Simulation summary

r2SCAN+rVV10 run on t-phase Hf₀.₅Zr₀.₅O₂ (space group P42/nmc), epitaxial constraint: polar phase (101), biaxial strain +2%, orientation of lowest energy for this phase, 1 SQS, Hf₁₆Zr₁₆O₆₄ (remark: the tetragonal cell is distorted, and is tetragonal only on average) finished: density = 8.202 g/cm³, effective polar phonon frequency = 235 cm-1
r2SCAN+rVV10 run on Zn-doped m-ZrO₂ (P21/c), 9.38 cat% Zn, with 4.69% compensating O vacancies, zero stress, one Zr₂₉Zn₃O₆₁ special quasirandom structure (SQS) finished: density = 5.690 g/cm³, effective polar phonon frequency = 338 cm-1
PBEsol run on Ta₂Si (I4/mcm), randomly located tantalum vacancy defects (V_Ta), defect-to-lattice-site ratio 6.2:100, corresponding to 9% of the tantalum positions finished: density = 12.8 g/cm³, volume change from the perfect crystal with as many sites (uncertain by 0.5 points or more) = -2.0 %
PBEsol run on Al₆Re (Cmcm), atomic site-swapping disorder, long-range atomic order 0.00, ordered limit 1, random limit 0 (remark: the perfect host distorts too; the lattice partly rebuilt itself on relaxing; a cell changed shape, which a film might not allow; not fully relaxed) finished: density = 5.06 g/cm³, volume change from the perfect crystal with as many sites (uncertain by 0.5 points or more) = 1.6 %
r2SCAN+rVV10 run on wurtzite AlN with Gd on 8.33% of the cation sites, (0001) film at -3% biaxial strain, one quasi-random Al44Gd4N48 cell finished: density = 4.098 g/cm³, effective polar phonon frequency (perpendicular to c) = 668 cm-1, effective polar phonon frequency (along c) = 608 cm-1
r2SCAN+rVV10 run on t-phase ZrO₂ (space group P42/nmc), lattice-matched to the polar phase's (101) plane under +2% biaxial strain, in its own preferred orientation by energy finished: density = 5.975 g/cm³, effective polar phonon frequency = 210 cm-1
r2SCAN+rVV10 run on wurtzite ZnO with S on 2.08% of the anion sites, stress-free, Zn48O47S cell finished: density = 5.736 g/cm³, effective polar phonon frequency (perpendicular to c) = 401 cm-1, effective polar phonon frequency (along c) = 380 cm-1
r2SCAN+rVV10 run on wurtzite AlN co-doped with Ga (8.33% of cation sites) and La (8.33% of cation sites), zero stress, one Al₄₀Ga₄La₄N₄₈ special quasirandom structure (SQS) finished: density = 4.005 g/cm³, effective polar phonon frequency (perpendicular to c) = 577 cm-1, effective polar phonon frequency (along c) = 533 cm-1
r2SCAN+rVV10 run on tellurium-doped Hf₀.₅Zr₀.₅O₂ in the polar Pca2_1 phase, Te on 3.12% of cation sites, zero stress, one Zr₁₆Hf₁₅TeO₆₄ special quasirandom structure (SQS) finished: density = 8.150 g/cm³, effective polar phonon frequency = 305 cm-1
r2SCAN+rVV10 run on Be-doped m-Hf₀.₅Zr₀.₅O₂ (P21/c), 9.38 cat% Be, with 4.69% compensating O vacancies, zero stress, one Zr₁₅Hf₁₄Be₃O₆₁ special quasirandom structure (SQS) finished: density = 7.307 g/cm³, effective polar phonon frequency = 356 cm-1
r2SCAN+rVV10 run on monoclinic (P21/c) HfO2 with Si on 3.12% of the cation sites and uncompensated vacancies on 3.12% of the O sites, stress-free, one quasi-random Hf31SiO62 cell finished: density = 9.929 g/cm³, effective polar phonon frequency = 344 cm-1
r2SCAN+rVV10 run on wurtzite AlN co-doped with Mg (8.33% of cation sites) and Zr (8.33% of cation sites), (0001) film, equibiaxial strain -2%, one SQS realization, cell contents Al₄₀Mg₄Zr₄N₄₈ finished: density = 3.600 g/cm³, effective polar phonon frequency (perpendicular to c) = 660 cm-1, effective polar phonon frequency (along c) = 573 cm-1
r2SCAN+rVV10 run on yttrium-doped monoclinic ZrO₂, S.G. P21/c, 6.25% cation-site doping, O-site vacancies 1.56% compensating and 3.12% uncompensated, zero stress, one Zr₃₀Y₂O₆₁ special quasirandom structure (SQS) finished: density = 5.707 g/cm³, effective polar phonon frequency = 350 cm-1
rev-vdW-DF2 run on solid Ni(C6H9O2)2 (C6H9O2 has SMILES CC(=O)C(C)=C(C)[O-]), molecular crystal, SG P-1, 1 f.u./primitive cell finished: density = 1.548 g/cm³, lowest optical phonon wavenumber at Γ = 55 cm-1
rev-vdW-DF2 run on solid Rh(C15H27Si)(C6H10) (C15H27Si has SMILES Cc1c(C)c([Si](C)(C)C(C)(C)C)[c-](C)c1C, C6H10 has SMILES C=C(C)C(=C)C), molecular crystal, SG P-1, 2 f.u./primitive cell finished: density = 1.328 g/cm³
PBEsol run on TiN (Fm-3m), randomly placed H atoms on N sites, 5.8 per 100 lattice sites, or 12% of the N sites finished: density = 5.39 g/cm³, volume change from the perfect crystal with as many sites (uncertain by 0.5 points or more) = -0.3 %
r2SCAN+rVV10 run on polar orthorhombic (Pca21) HfO2 with Yb on 6.25% of the cation sites and compensating vacancies on 1.56% of the O sites, stress-free, one quasi-random Hf30Yb2O63 cell finished: density = 10.424 g/cm³, effective polar phonon frequency = 307 cm-1
r2SCAN+rVV10 run on wurtzite Al0.75Sc0.25N with B on 8.33% of the cation sites, (0001) film at +2% biaxial strain, one quasi-random Al32Sc12B4N48 cell finished: density = 3.263 g/cm³, effective polar phonon frequency (perpendicular to c) = 589 cm-1, effective polar phonon frequency (along c) = 495 cm-1
r2SCAN+rVV10 run on tetragonal HfO₂:Ti (P42/nmc, Ti at 6.25% of cations), epitaxial constraint: polar phase (001), biaxial strain -1%, orientation of lowest energy for this phase, 1 SQS, Hf₃₀Ti₂O₆₄ (remark: the tetragonal cell is distorted, and is tetragonal only on average) finished: density = 10.282 g/cm³, effective polar phonon frequency = 274 cm-1
r2SCAN+rVV10 run on tetragonal (P42/nmc) phase of ZrO₂ doped with Dy on 18.8% of cation sites, with 4.69% of the O sites vacant for charge compensation, zero stress, one Zr₂₆Dy₆O₆₁ special quasirandom structure (SQS) (remark: nearer to cubic than to tetragonal) finished: density = 6.576 g/cm³, effective polar phonon frequency = 244 cm-1
r2SCAN+rVV10 run on tetragonal (P42/nmc) phase of Hf₀.₅Zr₀.₅O₂ doped with Eu on 6.25% of cation sites, with 1.56% of the O sites vacant for charge compensation, zero stress, one Hf₁₅Zr₁₅Eu₂O₆₃ special quasirandom structure (SQS) finished: density = 8.252 g/cm³, effective polar phonon frequency = 213 cm-1
r2SCAN+rVV10 run on wz-AlN with a cation-site La concentration of 4.17%, zero stress, one Al₄₆La₂N₄₈ special quasirandom structure (SQS) finished: density = 3.533 g/cm³, effective polar phonon frequency (perpendicular to c) = 629 cm-1, effective polar phonon frequency (along c) = 569 cm-1
r2SCAN+rVV10 run on t-HfO₂ (space group P42/nmc) co-doped with 12.5% La and 6.25% Ce on cation sites plus 3.12% compensating V_O per O site, zero stress, one Hf₂₆La₄Ce₂O₆₂ special quasirandom structure (SQS) (remark: the tetragonal cell is distorted, and is tetragonal only on average) finished: density = 9.648 g/cm³
r2SCAN+rVV10 run on polar orthorhombic (Pca2_1) Hf₀.₅Zr₀.₅O₂, Si on 6.25% of cation sites, uncompensated O vacancies on 1.56% of O sites, zero stress, one Hf₁₅Zr₁₅Si₂O₆₃ special quasirandom structure (SQS) finished: density = 7.944 g/cm³, effective polar phonon frequency = 287 cm-1